Calculated properties

compound  system  functional  remark  result
the reaction TaCp(CO)4* → TaCp(CO)3* + CO* on N-terminated ε-TaN(10-11)  -  rev-vdW-DF2  this method puts whole depositions too far uphill  reaction energy E$_{rxn}$, non-interacting separate adsorbates -2.38 eV
elementary step O$_3$* → O$_2$* + O* on CH$_2$CHCH$_2$-covered Rh(211) with 2.8 preadsorbed CH$_2$CHCH$_2$ per nm²  supercell area of 1.07 nm²  optB88-vdW//rev-vdW-DF2  not checked against measurements; an adsorbed state may be short-lived; it may split as it lands; the layer rearranges into a higher form than its reference, and a lower one may exist  reaction energy E$_{rxn}$, non-interacting separate adsorbates -2.53 eV
Ge(110) with every top Ge atom bearing a single F  etch step (*Ge)(*GeF)GeF2 + H(g) → (*Ge)GeHF2 + *GeF• (H• breaking the Ge-Ge chain bond; once the site has reacted with 1 F2), 1.36 nm² supercell  HSE06-D3(BJ)//r²SCAN+rVV10 with a CCSD(T) cluster correction  not checked against measurements  reaction energy relative to the separated reactants -1.41 eV
amorphous-phase Zr$_2$Al$_2$O$_7$  reaction Zr-O + NH3 → Zr-NH2 + H-O of one molecule with one Zr-O bond, typical-bond average, N = 3  PBE0-D3(BJ) on r²SCAN+rVV10 geometries  the same calculation in r2SCAN+rVV10 missed its lab check on reaction energies; a learned potential made the glass; the search is unsure in glasses with a metal; at some sites the attacked bond doesn't fully break; at some sites it includes a lasting rearrangement of the glass  overall reaction energy from the free gas molecule and guest-free glass to the product (negative if downhill) 2.17 eV
hydroxylated α-Al2O3(0001), with 15.3 bridging OH per nm²  reaction O-H* + LaCp3 → O-La(C5H5)2* + CpH (first ligand exchange), 1.37 nm² cell  RPBE//r²SCAN+rVV10  not checked against measurements  energy of reaction ΔE$_r$ (reactants and products both separated) 0.46 eV; energy of reaction with all products still adsorbed, relative to the isolated reactants 0.96 eV; desorption energy of the gaseous byproduct -0.50 eV
reaction SiH3CH3* → CH3* + SiH3* on Si-terminated PtSi(011) (axes b < a < c) precovered with 4.4 PF3 per nm²  supercell area of 1.58 nm²  RPBE//rev-vdW-DF2  not checked against measurements; the layer rearranges into a lower form than its reference; an adsorbed state may be short-lived; the search may have missed a lower arrangement of the layer  reaction energy E$_{rxn}$, non-interacting separate adsorbates -0.49 eV
reaction AlH(Cp)* → AlH* + (Cp)* on Al-terminated Ni2Al3(10-11)  -  rev-vdW-DF2  this method puts whole depositions too far uphill  reaction energy E$_{rxn}$, non-interacting separate adsorbates -0.61 eV
amorphous-phase InGaZnO$_4$  reaction In-O + NH3 → In-NH2 + H-O of one molecule with one In-O bond, for one 2.19 Å bond chosen as representative, with 6 O around the In under attack and 4 In around the leaving O, at 108°, 112° and 139° to the bond  r²SCAN+rVV10  this method missed its lab check on reaction energies; a learned potential made the glass; other bonds change too; the search is unsure in glasses with a metal; the attacked bond doesn't fully break  overall reaction energy from the free gas molecule and guest-free glass to the product (negative if downhill) 1.63 eV
bare (001) surface of monoclinic ZrO$_2$  etch step F2(g) → 2 F (each on 2 Zr), with the surface's Zr-O and O-O formed, and Zr-O parted (F2 breaking its F-F bond), 1.07 nm² supercell  HSE06-D3(BJ)//r²SCAN+rVV10  not checked against measurements; other bonds change too; the surface is metastable, as it has a lower form  reaction energy relative to the separated reactants -6.06 eV
cleavage of HCOOH* into CHOH* and O* on the (111) face of iridium predosed with 2.5 Me-amd per square nanometre  1.61 nm² cell, Me-amd: N,N'-dimethylacetamidinate  RPBE//rev-vdW-DF2  not checked against measurements  reaction energy E$_{rxn}$, non-interacting separate adsorbates 0.92 eV
loss of one H atom from adsorbed N(CH$_3$)$_3$ to the surface, forming CH$_3$N(CH$_2$)CH$_3$* and H*, on Al-terminated NiAl(100)  -  rev-vdW-DF2  not checked against measurements  reaction energy E$_{rxn}$, non-interacting separate adsorbates -0.71 eV
(101)-oriented alpha-cristobalite SiO$_2$ with a silanol number of 4.9 OH/nm2 (all single silanols)  reaction Ga-O-H* + Zr(NMe2)4 → Ga-O-Zr(NMe2)3* + HNMe2 (next cycle's ligand exchange; following O-H* + GaMe3 → O-GaMe2* + CH4 and then O-GaMe2* + H2O → O-GaMe(OH)* + CH4 and then O-GaMe(OH)* + H2O → O-Ga(OH)2* + CH4; the grafted Ga is bonded to one O and one OH of the surface), cell area 1.63 nm²  RPBE//r²SCAN+rVV10  not checked against measurements; other bonds change too; the starting surface has a lower form  energy of reaction ΔE$_r$ (reactants and products both separated) -0.39 eV; energy of reaction with all products still adsorbed, relative to the isolated reactants -1.20 eV; desorption energy of the gaseous byproduct 0.82 eV
reaction Co(EtCp)2* → Co(EtCp)* + (EtCp)* on Co/Si-terminated CoSi2(110)  -  RPBE//rev-vdW-DF2  this method puts whole depositions too far uphill  reaction energy E$_{rxn}$, non-interacting separate adsorbates -0.97 eV
elementary step CH$_3$OH* → CH$_3$O* + H* on CO-covered Ru(0001) with 5.9 preadsorbed CO per nm²  supercell area of 1.02 nm²  RPBE//rev-vdW-DF2  not checked against measurements  reaction energy E$_{rxn}$, non-interacting separate adsorbates -0.20 eV
the reaction CH3OH* → CH2OH* + H* on Mo(110) precovered with 1.1 PhMe per nm²  1.75 nm² cell  r²SCAN+rVV10//rev-vdW-DF2  not checked against measurements  reaction energy E$_{rxn}$, non-interacting separate adsorbates -0.54 eV
decomposition SiCl$_2$CH$_3$* → CH$_3$* + SiCl$_2$* on MoSi$_2$(110) (tetragonal, Mo/Si-terminated)  -  RPBE//rev-vdW-DF2  not checked against measurements  reaction energy E$_{rxn}$, non-interacting separate adsorbates 0.57 eV